Calculated properties

Li3Sb (Fm-3m) | PBEsol+D3 | average electron effective mass: 0.36 m₀
MgPb2Se2Te (I4/mmm, tetragonal) | SCAN | average electron effective mass: 0.19 m₀
c-BP, at 4 GPa | PBE+D4 | average electron effective mass: 0.30 m₀; vs experiment: BP (zincblende, F-43m) at ambient pressure: electron mass 0.67 m_e (300 K)
AlYScN3 (P3m1, trigonal) | r2SCAN | average electron effective mass: 0.31 m₀
MgZnSe2 (P3m1) | PBEsol | average electron effective mass: 0.13 m₀
NaNCO (R3m, rhombohedral), at 5 GPa | LDA | average electron effective mass: 0.58 m₀
alpha-B, -2.4% biaxial strain in the (10-10) plane | PW91 (remark: doubtful) | average electron effective mass: 2.70 m₀; vs experiment: unstrained B (β-rhombohedral, R-3m): electron mass 4.5 m_e
CdTe, -3% uniaxial strain along [111] | revPBE+D3(BJ) | average electron effective mass: 0.07 m₀; vs experiment: unstrained CdTe (cubic, F-43m): electron mass 0.096 m_e
2H-SnS2 (P-3m1, trigonal), -1.5% biaxial strain in the (0001) plane | LDA (VWN) | average electron effective mass: 0.36 m₀
GaYScN3 (P3m1, trigonal) | SCAN | average electron effective mass: 0.38 m₀
HfSiC2 (P3m1, trigonal), +3% uniaxial strain along [1-100], other dimensions held | rSCAN | average electron effective mass: 0.37 m₀
In2GaP3 (I-4m2) | PBE | average electron effective mass: 0.06 m₀
ZnO (F-43m, cubic), +2.4% uniaxial strain along [110] | PBE+D3(BJ) | average electron effective mass: 0.12 m₀; vs experiment: unstrained ZnO (phase not stated): electron mass 0.24 m_e (single crystal, bare mass, above LO phonon frequency, Faraday effect)
delafossite InAgO2 (R-3m, rhombohedral), +2.4% biaxial strain in the (0001) plane | PBEsol (remark: doubtful: the gap is so narrow that the bands may be inverted) | average electron effective mass: 0.30 m₀
GaP, -1.5% biaxial strain in the (001) plane | PBE (remark: doubtful) | average electron effective mass: 0.32 m₀; vs experiment: unstrained GaP (F-43m): electron mass 0.35 m_e (298 K)
RbCsO6Br2 (R3m, rhombohedral) | PBEsol | average electron effective mass: 0.82 m₀
ordered Sn0.5Si0.5O2 (I41/amd, tetragonal) | RPBE | average electron effective mass: 0.31 m₀
ordered Cd0.5Zn0.5S (P-4m2, tetragonal), at 0.5 GPa | LDA | average electron effective mass: 0.13 m₀
AlBNAs (R3m) | mBJ | average electron effective mass: 0.40 m₀
TlNaO2 (R-3m, rhombohedral) | PBEsol | average electron effective mass: 0.23 m₀
ordered In0.5Al0.5N (R3m, rhombohedral), -1.5% biaxial strain in the (0001) plane | revPBE+D3(BJ) | average electron effective mass: 0.15 m₀
ScAlN2 (P-4m2) | PBEsol | average electron effective mass: 0.61 m₀
Al3PAsSb (Imm2, orthorhombic) | PBEsol+D3 (remark: doubtful) | average electron effective mass: 0.33 m₀
3C-SiC (F-43m, cubic), +4.5% biaxial strain in the (110) plane | LDA | average electron effective mass: 0.29 m₀; vs experiment: unstrained SiC (zincblende, F-43m): electron mass 0.31 m_e